Computed values

## cubic Sr₃VO₄ (space group Pm3̄m)
vdW-DF-C09 results
largest atomic spin magnetic moment: 2.672 μB

## NdYLu2O6 (space group R32)
hybrid DFT (HSE06) results
largest atomic spin magnetic moment: 2.826 μB

## NaMnVF6 (space group P42nm)
hybrid DFT (HSE06) results
largest atomic spin magnetic moment: 4.640 μB

## GdYBr₆, nanosheet, biaxially strained in plane by +1%
DFT-PBE results
largest atomic spin magnetic moment: 6.767 μB
energy difference ΔE with respect to the unstrained lattice: 0.588 meV per atom
average in-plane stress (tensile positive): 0.192 N/m

## tetragonal MnHg₂S₃ (space group I4̄m2), biaxially strained by +0.5% in the (100) plane
DFT-PBE results
largest atomic spin magnetic moment: 4.288 μB

## Ruddlesden-Popper Sr₂MoO₄, at the lattice parameters of Sr₂SnO₄
DFT-PBEsol results
remark: doubtful
largest atomic spin magnetic moment: 0.945 μB

## monoclinic NaFeMo₂O₈ (space group C2/c)
PBE+U results
largest atomic spin magnetic moment: 4.340 μB

## monoclinic VSbO₃ (space group Cc)
DFT (r2SCAN) results
largest atomic spin magnetic moment: 1.900 μB

## Na2Co2C3O9 (space group Amm2)
DFT (r2SCAN) results
largest atomic spin magnetic moment: 2.660 μB

## hexagonal EuPt₄In₂Al₂ (space group P6₃/mmc)
PBE+U results
largest atomic spin magnetic moment: 6.690 μB

## orthorhombic Gd₃CeO₄ (space group Amm2), at 5 GPa
HSEsol results
largest atomic spin magnetic moment: 7.039 μB

## MnVP2O8 (space group P21/m)
PBE+U results
largest atomic spin magnetic moment: 4.620 μB

## Cr2AlNbSe6 (space group R3)
hybrid DFT (HSE06) results
largest atomic spin magnetic moment: 3.027 μB

## MnP₂GeS₆, nanosheet, at the lattice parameters of MnP₂GeSe₆
DFT-PBE results
largest atomic spin magnetic moment: 4.266 μB

## LiMn2F7 (space group C2/c)
PBE+U results
largest atomic spin magnetic moment: 3.870 μB

## orthorhombic BaFe₂P₂I₂ (space group Immm), uniaxial strain ε = +1% along [100]
DFT (LDA) results
largest atomic spin magnetic moment: 1.155 μB